Simulation summary

Within r2SCAN meta-GGA, SrSi(BO3)2 in R-3 is found to have a formation energy per atom of -2.89 eV/atom.

Zr5Bi4 in I4/m was studied in r2SCAN+rVV10, where its formation energy per atom equals -0.41 eV/atom.

CaYPd2 in P4/mmm was studied in r2SCAN meta-GGA, where its formation energy per atom equals -0.78 eV/atom.

Within r2SCAN meta-GGA, Ca2Ag2Ga in C2/m is found to have a formation energy per atom of -0.35 eV/atom.

1T-MnSe2 was studied in r2SCAN+rVV10, where its formation energy per atom equals -0.69 eV/atom. Experimentally, MnSe2 (Pa-3) has a formation enthalpy of -180.5 kJ/mol (298 K).

ZrCu2Ag in Fm-3m was studied in r2SCAN meta-GGA, where its formation energy per atom equals -0.07 eV/atom.

Within r2SCAN+rVV10, Rb2Au2P2S6 in C2/m is found to have a formation energy per atom of -0.71 eV/atom.

Nb8O3(PO4)(P2O7)7 in P1 was studied in r2SCAN meta-GGA, where its formation energy per atom equals -2.50 eV/atom.

Zr4Rh7Si6 in Im-3m was studied in r2SCAN meta-GGA, where its formation energy per atom equals -1.07 eV/atom.

Ba2PaBr8 in C2/m was studied in r2SCAN+rVV10, where its formation energy per atom equals -2.05 eV/atom.

Y3RhAu2In3 in P-62m was studied in r2SCAN meta-GGA, where its formation energy per atom equals -0.88 eV/atom.

Within r2SCAN meta-GGA, Ti3Fe4Si4 in Immm is found to have a formation energy per atom of -0.51 eV/atom.

Li4PuO5 in I4/m was studied in r2SCAN+U, where its formation energy per atom equals -2.45 eV/atom.

In5Sn in C2/m was studied in r2SCAN meta-GGA, where its formation energy per atom equals 0.02 eV/atom.

CsCuMn2I8 in P-3 was studied in r2SCAN+U+rVV10, where its formation energy per atom equals -0.69 eV/atom.

Within r2SCAN meta-GGA, SrCu3 in P63/mmc is found to have a formation energy per atom of -0.06 eV/atom.